Calculated properties

Mg5 Se4 Te1 (No. 119) / r2SCAN+rVV10 / avg. Bader vol. (Mg) 7.0 Å^3 / avg. Bader vol. (Te) 55.2 Å^3 / avg. Bader vol. (Se) 46.0 Å^3
Cu2HgSiTe3S (Cm) / r2SCAN+rVV10 / avg. Bader vol. (Cu) 16.0 Å^3 / avg. Bader vol. (Hg) 27.4 Å^3 / avg. Bader vol. (Si) 14.1 Å^3 / avg. Bader vol. (Te) 34.1 Å^3 / avg. Bader vol. (S) 26.0 Å^3
O1 Sc1 Y2 Zn1 (No. 123) / r2SCAN meta-GGA / avg. Bader vol. (Y) 17.6 Å^3 / avg. Bader vol. (Sc) 14.6 Å^3 / avg. Bader vol. (Zn) 35.0 Å^3 / avg. Bader vol. (O) 12.4 Å^3
Mo4 Ta1 V5 (No. 123) / r2SCAN meta-GGA / avg. Bader vol. (Ta) 18.4 Å^3 / avg. Bader vol. (V) 11.1 Å^3 / avg. Bader vol. (Mo) 17.9 Å^3
Ge3 Li1 Sr2 (No. 69) / r2SCAN meta-GGA / avg. Bader vol. (Li) 3.9 Å^3 / avg. Bader vol. (Sr) 21.0 Å^3 / avg. Bader vol. (Ge) 34.6 Å^3
Ca2Co3Ge5 (C2/c) / r2SCAN meta-GGA / avg. Bader vol. (Ca) 12.7 Å^3 / avg. Bader vol. (Co) 14.5 Å^3 / avg. Bader vol. (Ge) 18.9 Å^3
Ag4 Zn1 (No. 139) / r2SCAN meta-GGA / avg. Bader vol. (Ag) 17.4 Å^3 / avg. Bader vol. (Zn) 13.4 Å^3
Ca3Ni3PdO8 (R-3m) / r2SCAN+U / avg. Bader vol. (Ca) 11.0 Å^3 / avg. Bader vol. (Ni) 9.5 Å^3 / avg. Bader vol. (Pd) 11.0 Å^3 / avg. Bader vol. (O) 12.8 Å^3
Ra1 S16 V12 (No. 8) / r2SCAN meta-GGA / avg. Bader vol. (Ra) 32.3 Å^3 / avg. Bader vol. (V) 9.8 Å^3 / avg. Bader vol. (S) 23.0 Å^3
C₁₇H₁₃NO₃ (No. 2) / r2SCAN+rVV10 / avg. Bader vol. (C) 9.4 Å^3 / avg. Bader vol. (H) 6.4 Å^3 / avg. Bader vol. (O) 17.0 Å^3 / avg. Bader vol. (N) 11.4 Å^3
Ba5PdAg (P21/m) / r2SCAN meta-GGA / avg. Bader vol. (Ba) 48.0 Å^3 / avg. Bader vol. (Pd) 45.7 Å^3 / avg. Bader vol. (Ag) 53.5 Å^3
CdHfTeO6 (P-31c) / r2SCAN meta-GGA / avg. Bader vol. (Cd) 15.0 Å^3 / avg. Bader vol. (Hf) 10.2 Å^3 / avg. Bader vol. (Te) 8.5 Å^3 / avg. Bader vol. (O) 14.0 Å^3